First-principles data

- ZnZrO3 (R3c): mTASK mean electron effective mass 0.73 m_e
- Ca2Co3NiSi4 (C222, #21): PBEsol formation energy -0.7 eV/atom
- γ′-TaCo3: SevenNet-l3i5 (machine-learned potential) bulk modulus 244 GPa
- WPSe5 (C2/c, #15): r²SCAN density 5.705 g/cm³, mean distance to the nearest neighbour 2.310 Å, lattice constant a 7.859 Å, lattice constant b 11.00 Å, lattice constant c 9.049 Å, β of the conventional cell 114.8 °
- SiO2 (P6_322, #182), ε = -2.4% along [0001], all other strain components zero: RS-DDH computed band gap 9.9 eV; vs lab value: unstrained SiO2 (amorphous): band gap = 8.9 eV (approximate)
- Fe2ZnSi (P4/mmm), +4.5% uniaxial strain along [001], other dimensions held: PBEsol orbital moment of the most magnetic element 0.034 μB, energy relative to the unstrained cell 16.39 meV/atom, uniaxial stress, positive in tension 10.23 GPa
- Nb4Mn (I4/m, #87): PET-OMat-S (machine-learned potential) bulk modulus 178 GPa
- GaB4N3P2 (R3m, #160): PET-MAD-S 1.6 (machine-learned potential) volume 9 Å³/atom
- Ca2Rh (Pnma): optB88-vdW density of states within about 0.4 eV of the Fermi level 0.498 states/eV per atom, energy relative to the Fm-3m structure -90.20 meV/atom
- W2MoO6 (P-31m, #162): HSE06 computed band gap 0.0 eV
- CeCo2Al3 (P6/mmm, #191): r²SCAN (remark: doubtful) formation energy -0.4 eV/atom
- Cd6InSb (I4/mmm, #139): SevenNet-0 (machine-learned potential) elastic constant C11 37.35 GPa, elastic constant C12 31.05 GPa, elastic constant C13 33.87 GPa, elastic constant C33 70.94 GPa, elastic constant C44 -5.51 GPa